DFT results

PET-OMAD-S (machine-learned potential) predicts that Sc2S (I4/mmm) has a lowest zone-center optical phonon frequency (negative if imaginary) of 120.8 cm-1.
r²SCAN gives ScCuHfS4 (Imma) a lowest zone-center optical phonon frequency (negative if imaginary) of 63.42 cm-1, a lattice thermal conductivity (κ_xx + κ_yy + κ_zz)/3 at 300 K of 5.146 W m-1 K-1 and an orientation-averaged phonon thermal conductivity at 300 K for isotopically pure material of 5.163 W m-1 K-1.
BEEF-vdW predicts that Mo2RuCu (Fm-3m) has a lowest zone-center optical phonon frequency (negative if imaginary) of -115.5 cm-1.
HSE06 gives TiNb2Si2C5 (P3m1) (constrained to the ZrNb2Si2C5 lattice) a lowest zone-center optical phonon frequency (negative if imaginary) of 67.76 cm-1.
MACE-MPA-0 (machine-learned potential) gives Rh2PdZn3 (P4/mmm) a lowest zone-center optical phonon frequency (negative if imaginary) of 97.02 cm-1.
rVV10 gives W2TiMoSe8 (Pmm2) (under +0.75% shear between [010] and [100]) a lowest zone-center optical phonon frequency (negative if imaginary) of 20.38 cm-1.
r²SCAN gives ilmenite-type zinc metagermanate (biaxial ε_∥ = +2.4%, (0001) plane) a lowest zone-center optical phonon frequency (negative if imaginary) of 125.0 cm-1, a mean electronic dielectric constant ε_∞ of 4.146, a zero-frequency electronic refractive index (directional average) of 2.036 and a double refraction (n_e − n_o) of -0.077.
PBEsol gives Ru2Al3 (I4/mmm) (under +3.38% shear between [100] and [001]) a lowest zone-center optical phonon frequency (negative if imaginary) of 143.2 cm-1.
PBEsol gives Rh3NiGa2 (P-3m1) (under +2.25% shear between [0001] and [11-20]) a lowest zone-center optical phonon frequency (negative if imaginary) of 102.0 cm-1.
r²SCAN+D3(BJ) predicts that Zr2PbGeS6Se2 (Cm) (+1% biaxial strain in the (100) plane) has a lowest zone-center optical phonon frequency (negative if imaginary) of 30.27 cm-1.
PBEsol predicts that In2AlGaAs2Sb2 (Pm) (biaxial ε_∥ = +1.5%, (001) plane) has a lowest zone-center optical phonon frequency (negative if imaginary) of 41.33 cm-1.
r²SCAN predicts that stannite Cu2ZnSiTe4 has a lowest zone-center optical phonon frequency (negative if imaginary) of 56.93 cm-1, a lattice thermal conductivity (κ_xx + κ_yy + κ_zz)/3 at 300 K of 8.977 W m-1 K-1, a κ_ph(300 K) perpendicular to the c axis of 9.460 W m-1 K-1, a lattice thermal conductivity κ_L along c at 300 K of 8.012 W m-1 K-1 and an orientation-averaged phonon thermal conductivity at 300 K for isotopically pure material of 9.241 W m-1 K-1.
PET-MAD-S 1.6 (machine-learned potential) predicts that NaBeAs (P-6m2) has a lowest zone-center optical phonon frequency (negative if imaginary) of 128.9 cm-1.
MACE-MPA-0 (machine-learned potential) gives MgCdTe2 (R3m) a lowest zone-center optical phonon frequency (negative if imaginary) of 30.82 cm-1.
HSE06 gives platinum(II) sulfide (PtS) (P42/m) (biaxial ε_∥ = +0.75%, (001) plane) a lowest zone-center optical phonon frequency (negative if imaginary) of 84.90 cm-1.
PBEsol predicts that diyttrium carbide electride (biaxial ε_∥ = +1.6%, (0001) plane) has a lowest zone-center optical phonon frequency (negative if imaginary) of 130.9 cm-1.
r²SCAN gives Zr3TaC2N2 (R-3m) (biaxially strained by +3% in the (0001) plane, cell otherwise fixed) a lowest zone-center optical phonon frequency (negative if imaginary) of 99.37 cm-1.
r²SCAN gives V2Rh3 (Immm) (under 8 GPa pressure) a lowest zone-center optical phonon frequency (negative if imaginary) of 97.91 cm-1.
PBEsol predicts that scheelite zirconium germanate has a lowest zone-center optical phonon frequency (negative if imaginary) of 159.3 cm-1, a mean electronic dielectric constant ε_∞ of 4.973, a zero-frequency electronic refractive index (directional average) of 2.230 and a double refraction (n_e − n_o) of -0.064.
HSE06 predicts that CaCdGe (P4/nmm) (constrained to the CaMgGe lattice) has a lowest zone-center optical phonon frequency (negative if imaginary) of 81.08 cm-1.
SevenNet-l3i5 (machine-learned potential) gives Sn2Cd2Se3Te (Pm) (constrained to the Zn2Cd2Se3Te lattice) a lowest zone-center optical phonon frequency (negative if imaginary) of 11.49 cm-1.
LDA predicts that ScPS (P4/nmm) (constrained to the ScAsS lattice) (remark: doubtful) has a lowest zone-center optical phonon frequency (negative if imaginary) of -348.4 cm-1.
MACE-MPA-0 (machine-learned potential) predicts that B11 TiAg (P4/nmm) (+2.4% uniaxial strain along [110]) has a lowest zone-center optical phonon frequency (negative if imaginary) of 80.56 cm-1.
PBEsol gives Sr6S5Se (C2/m) (biaxial ε_∥ = +0.75%, (001) plane) a lowest zone-center optical phonon frequency (negative if imaginary) of 95.27 cm-1.
r²SCAN gives Pd5Li (Cmmm) a lowest zone-center optical phonon frequency (negative if imaginary) of 113.8 cm-1.
PET-MAD-S 1.6 (machine-learned potential) gives delafossite copper indium oxide (R-3m) (under +2.4% shear between [11-20] and [1-100]) a lowest zone-center optical phonon frequency (negative if imaginary) of 123.2 cm-1.
SevenNet-l3i5 (machine-learned potential) gives KClF6 (R-3) (remark: doubtful) a lowest zone-center optical phonon frequency (negative if imaginary) of 18.45 cm-1.
PBEsol predicts that D022 VPd3 (I4/mmm) (under +4.5% shear between [100] and [001]) has a lowest zone-center optical phonon frequency (negative if imaginary) of 139.8 cm-1.
r²SCAN predicts that Ti2TaMo3 (Cmmm) (under uniaxial strain of +2% in the [100] direction, other dimensions fixed) has a lowest zone-center optical phonon frequency (negative if imaginary) of 117.0 cm-1.
Stillinger-Weber (force field) predicts that HgZnS2 (Pna21) has a lowest zone-center optical phonon frequency (negative if imaginary) of 56.84 cm-1.
SevenNet-l3i5 (machine-learned potential) gives MoPtAl2 (P4/mmm) a lowest zone-center optical phonon frequency (negative if imaginary) of 93.40 cm-1.
BEEF-vdW predicts that anti-CdI2-type Ti2O (P-3m1) (+4.5% shear strain between [11-20] and [1-100]) has a lowest zone-center optical phonon frequency (negative if imaginary) of 148.5 cm-1.